rhombohedral Ba₂NbO₆Tl [No. 148], substitutional Rb impurity at the Ba site (Rb_Ba), on 1 of 8 sublattice sites / r2SCAN (remark: doubtful) / net μ_spin per cell: 1 μ_B
trigonal Mg₂O₄Si [No. 164], substitutional Rh impurity at the Mg site (Rh_Mg) (site 1 of 2), on 1 of 12 sublattice sites / LDA / net μ_spin per cell: 1 μ_B / maximum site-projected spin moment: 0.774 μ_B